Calculated properties

compound & space group & case & method & result & experiment \\
\hline
cubic Ac$_{3}$ThBi$_{4}$ & Pm$\bar{3}$m, #221 & - & r²SCAN & calculated density 9.33 g/cc; energy above the convex hull of competing phases 24 meV atom⁻¹; cohesive energy 4.34 eV/atom; electronic density of states at the Fermi level N(E$_{F}$) 0.31 per eV per atom & - \\
monoclinic 1,1'-biphenyl & P2$_{1}$/c, #14 & (011)-oriented surface & r²SCAN+rVV10 & surface energy per unit area 0.16 J/m2 & - \\
tetragonal Ga$_{4}$SnSb$_{2}$Se & I$\bar{4}$2m, #121 & - & r²SCAN+rVV10 & ΔE$_{f}$ -0.23 eV/atom & - \\
tetragonal AuInSnTe$_{4}$ & I$\bar{4}$, #82 & temperature: 900, bands: hse06, carriers: electrons, doping: 19 & r²SCAN's bands fitted to HSE06's (with spin-orbit coupling) & bandgap of the input band structure (HSE06 with SOC) 0.64 eV & - \\
tetragonal Tm$_{4}$As$_{3}$S$_{3}$ & P4mm, #99 & - & r²SCAN & average volume per atom 21.3 Å³ per atom & - \\
hexagonal PdPo & P6$_{3}$/mmc, #194 & (10$\bar{1}$0)-oriented surface & r²SCAN & surface energy per unit area 0.53 J/m2 & - \\
tetragonal Zn$_{2}$GeSiAs$_{4}$ & I$\bar{4}$2m, #121 & - & HSE06+D3 & average volume per atom 21.3 Å³ per atom & - \\
rhombohedral RbPrS$_{2}$ & R$\bar{3}$m, #166 & - & r²SCAN+rVV10 & shear modulus of elasticity 27 GPa; Young modulus 66 GPa & - \\
hexagonal Hf$_{2}$ZrO$_{3}$ & P$\bar{6}$2m, #189 & - & r²SCAN & shear modulus of elasticity 134 GPa; Young modulus 334 GPa & - \\
cubic Nb$_{3}$Ir$_{4}$In$_{2}$Sb$_{3}$ & P$\bar{4}$3m, #215 & - & a fit to the RPA's screening (on r²SCAN's bands) & inverse screening length 1.39 Å⁻¹ & - \\
PbFCl-type calcium fluoride bromide & - & gap: HSE06, wavelength: 589, thickness: 500 & r²SCAN with independent particles and HSE06's gap, where absorption reaches 1 per μm & photon energy at which the absorption coefficient reaches 1 μm⁻¹ 6.78 eV & - \\
Cu7Ge2 & P-62m & - & r²SCAN & shear modulus of elasticity 42 GPa; Young modulus 114 GPa & - \\
MgHfO2 & R3m & - & r²SCAN & magnetic moment per atom 0.00 Bohr magnetons per atom & - \\
cubic Sc$_{4}$Rh$_{7}$As$_{6}$ & Im$\bar{3}$m, #229 & - & r²SCAN & magnetic moment per atom 0.00 Bohr magnetons per atom & - \\
Cs2Hg3Se4 & Ibam & - & HSE & calculated VBM–CBM gap 2.27 eV & band gap = 2.6 eV \\
orthorhombic LuScAl$_{2}$O$_{6}$ & Pmc2$_{1}$, #26 & - & r²SCAN & magnetic moment per atom 0.00 Bohr magnetons per atom & - \\